Simulation summary

free-standing (111) slab of polar orthorhombic (Pca21) Hf0.5Zr0.5O2 with 5 cation layers, polar along c, Hf and Zr ordered in alternate layers, after adsorption of 2 H2O on each face of the 45 Å² cell | r2SCAN+rVV10 (remark: not checked against measurements; sensitive to the arrangement of H; the k-mesh can miss a band edge) | electron affinity (from the bulk band edge, polarization's positive face) 1.94 eV | electron affinity (from the bulk band edge, polarization's negative face) 3.37 eV
M-phase (P21/c) ZrO2 (001) film with 6 layers of metal ions and vacuum on both sides, 2 H2O adsorbed on each surface per 27 Å² cell | r2SCAN+rVV10 (remark: not checked against measurements; sensitive to the arrangement of H; the k-mesh can miss a band edge) | electron affinity (from the bulk band edge, mean of both faces) 2.25 eV
free-standing (100) slab of antipolar orthorhombic (Pbca) HfO2 with 6 cation layers, hkl in the 10.0 × 5.2 × 5.0 Å cell setting, O → 2 F substitution at a coverage of 2 per 26 Å² on each surface | r2SCAN+rVV10 (remark: not checked against measurements; the k-mesh can miss a band edge) | electron affinity (from the bulk band edge, mean of both faces) 2.97 eV